First-principles data

compound, theory, remark, result, expt.
AlAs0.25Sb0.75/AlSb on AlAs0.25Sb0.75(001), HSE06 + SOC, -, barrier height for electrons going from AlAs0.25Sb0.75 to AlSb 0.0687 eV; barrier height for holes going from AlAs0.25Sb0.75 to AlSb -0.198 eV; calculated E_g(AlAs0.25Sb0.75) 1.47 eV; calculated E_g(AlSb) 1.34 eV, -
"In0.5Ga0.5As/In0.4375Al0.5625As heterojunction, coherently strained to (001)-oriented In0.9375Ga0.0625P", HSE06 + SOC, -, barrier height for electrons going from In0.5Ga0.5As to In0.4375Al0.5625As 0.577 eV; barrier height for holes going from In0.5Ga0.5As to In0.4375Al0.5625As 0.313 eV; calculated E_g(In0.5Ga0.5As) 0.687 eV; calculated E_g(In0.4375Al0.5625As) 1.58 eV, -
"Si0.375Ge0.5625Sn0.0625/Si0.03125Ge0.96875 heterojunction, coherently strained to (001)-oriented Ge", HSE06 + SOC, -, barrier height for electrons going from Si0.375Ge0.5625Sn0.0625 to Si0.03125Ge0.96875 0.110 eV; barrier height for holes going from Si0.375Ge0.5625Sn0.0625 to Si0.03125Ge0.96875 -0.152 eV; calculated E_g(Si0.375Ge0.5625Sn0.0625) 0.775 eV; calculated E_g(Si0.03125Ge0.96875) 0.733 eV, -
Ge/Si0.875Ge0.125 on Si0.25Ge0.75(001), HSE06 + SOC, -, barrier height for electrons going from Ge to Si0.875Ge0.125 -0.632 eV; barrier height for holes going from Ge to Si0.875Ge0.125 0.590 eV; calculated E_g(Ge) 0.704 eV; calculated E_g(Si0.875Ge0.125) 0.662 eV, -
"InAs0.5P0.5/In0.875Al0.125As heterojunction, coherently strained to (001)-oriented InP", HSE06 + SOC, -, barrier height for electrons going from InAs0.5P0.5 to In0.875Al0.125As -0.0618 eV; barrier height for holes going from InAs0.5P0.5 to In0.875Al0.125As -0.173 eV; calculated E_g(InAs0.5P0.5) 0.834 eV; calculated E_g(In0.875Al0.125As) 0.600 eV, -
Al0.1875Ga0.8125N/In0.0625Al0.375Ga0.5625N on Al0.1875Ga0.8125N(0001), HSE06 + SOC, -, barrier height for electrons going from Al0.1875Ga0.8125N to In0.0625Al0.375Ga0.5625N 0.0326 eV; calculated E_g(Al0.1875Ga0.8125N) 3.60 eV; calculated E_g(In0.0625Al0.375Ga0.5625N) 3.69 eV, -
"Zn0.5Cd0.5Se/Zn0.25Cd0.125Mg0.625Se heterojunction, coherently strained to (001)-oriented InP", HSE06 + SOC, -, barrier height for electrons going from Zn0.5Cd0.5Se to Zn0.25Cd0.125Mg0.625Se 0.592 eV; barrier height for holes going from Zn0.5Cd0.5Se to Zn0.25Cd0.125Mg0.625Se 0.474 eV; calculated E_g(Zn0.5Cd0.5Se) 1.75 eV; calculated E_g(Zn0.25Cd0.125Mg0.625Se) 2.82 eV, -
"In0.1875Ga0.8125As0.375P0.625/GaAs0.5625P0.4375 heterojunction, coherently strained to (001)-oriented GaAs", HSE06 + SOC, -, barrier height for electrons going from In0.1875Ga0.8125As0.375P0.625 to GaAs0.5625P0.4375 0.0785 eV; barrier height for holes going from In0.1875Ga0.8125As0.375P0.625 to GaAs0.5625P0.4375 -0.0955 eV; calculated E_g(In0.1875Ga0.8125As0.375P0.625) 1.69 eV; calculated E_g(GaAs0.5625P0.4375) 1.67 eV, -
"In0.3125Al0.6875As0.5625P0.4375/GaAs heterojunction, coherently strained to (001)-oriented GaAs", HSE06 + SOC, -, barrier height for electrons going from In0.3125Al0.6875As0.5625P0.4375 to GaAs -0.138 eV; barrier height for holes going from In0.3125Al0.6875As0.5625P0.4375 to GaAs -0.507 eV; calculated E_g(In0.3125Al0.6875As0.5625P0.4375) 1.95 eV; calculated E_g(GaAs) 1.30 eV, -
"Ge/Si0.625Ge0.375 heterojunction, coherently strained to (110)-oriented Ge", HSE06 + SOC, -, barrier height for electrons going from Ge to Si0.625Ge0.375 -0.224 eV; barrier height for holes going from Ge to Si0.625Ge0.375 0.376 eV; calculated E_g(Ge) 0.716 eV; calculated E_g(Si0.625Ge0.375) 0.867 eV, -
"In0.25Al0.75P0.875Sb0.125/Ge heterojunction, coherently strained to (110)-oriented Ge", HSE06 + SOC, this method failed a lab check: barrier for electrons, barrier height for electrons going from In0.25Al0.75P0.875Sb0.125 to Ge -0.0307 eV, -
"Hg0.1875Mg0.8125S/In0.4375Al0.5625P heterojunction, coherently strained to (110)-oriented Ge", HSE06 + SOC, this method failed a lab check: barrier for electrons, barrier height for electrons going from Hg0.1875Mg0.8125S to In0.4375Al0.5625P 0.178 eV, -
"In0.625Al0.375P/In0.4375Al0.4375Ga0.125As0.5P0.5 heterojunction, coherently strained to (110)-oriented InP", HSE06 + SOC, -, barrier height for electrons going from In0.625Al0.375P to In0.4375Al0.4375Ga0.125As0.5P0.5 -0.0846 eV; barrier height for holes going from In0.625Al0.375P to In0.4375Al0.4375Ga0.125As0.5P0.5 -0.193 eV; calculated E_g(In0.625Al0.375P) 1.77 eV; calculated E_g(In0.4375Al0.4375Ga0.125As0.5P0.5) 1.49 eV, -
"AlAs0.8125Sb0.1875/AlAs0.1875Sb0.8125 heterojunction, coherently strained to (001)-oriented AlAs0.5Sb0.5", HSE06 + SOC, -, barrier height for electrons going from AlAs0.8125Sb0.1875 to AlAs0.1875Sb0.8125 0.284 eV; barrier height for holes going from AlAs0.8125Sb0.1875 to AlAs0.1875Sb0.8125 -0.484 eV; calculated E_g(AlAs0.8125Sb0.1875) 1.45 eV; calculated E_g(AlAs0.1875Sb0.8125) 1.25 eV, -
In0.5Al0.4375Ga0.0625P/AlAs on GaAs(001), HSE06 + SOC, -, barrier height for electrons going from In0.5Al0.4375Ga0.0625P to AlAs -0.0435 eV; barrier height for holes going from In0.5Al0.4375Ga0.0625P to AlAs -0.182 eV; calculated E_g(In0.5Al0.4375Ga0.0625P) 2.20 eV; calculated E_g(AlAs) 1.97 eV, -
"InP/InAs heterojunction, coherently strained to (110)-oriented InAs", HSE06 + SOC, -, barrier height for electrons going from InP to InAs -0.267 eV; barrier height for holes going from InP to InAs -0.277 eV; calculated E_g(InP) 0.844 eV; calculated E_g(InAs) 0.300 eV, the interface of InP with InAs: conduction band offset 0.5 eV (InP's edge is the higher)